DFT results

Calculations on K3La3USe8 (R-3m) with r2SCAN+rVV10 yield a 5f orbital population per U atom (occupied states) of 2.9, a normalized first moment of the occupied U 5f projected density of states about the VBM of -0.59 eV, a 4p orbital population per Se atom (occupied states) of 4.8 and a normalized first moment of the occupied Se 4p projected density of states about the VBM of -2.09 eV.
With r²SCAN, we obtain for nowackiite (Cu$_6$Zn$_3$As$_4$S$_{12}$) a 3d orbital population per Cu atom (occupied states) of 9.7, a normalized first moment of the occupied Cu 3d projected density of states about the VBM of -2.18 eV, a 3d orbital population per Zn atom (occupied states) of 10, a normalized first moment of the occupied Zn 3d projected density of states about the VBM of -7.64 eV, a 4s orbital population per As atom (occupied states) of 1.8 and a normalized first moment of the occupied As 4s projected density of states about the VBM of -11.38 eV.
Calculations on D019 YMg$_3$ with r²SCAN yield a 4d orbital population per Y atom (occupied states) of 2.9 and a centre of gravity of the occupied Y 4d states with respect to the Fermi energy of -1.07 eV.
With r2SCAN+rVV10, we obtain for CsLi$_2$TlCl$_6$ (Cm) a 5p orbital population per Cs atom (occupied states) of 6.0, a normalized first moment of the occupied Cs 5p projected density of states about the VBM of -5.67 eV, a 6s orbital population per Tl atom (occupied states) of 1.0, a normalized first moment of the occupied Tl 6s projected density of states about the VBM of -5.56 eV, a 6p orbital population per Tl atom (occupied states) of 1.3 and a 3p orbital population per Cl atom (occupied states) of 5.6.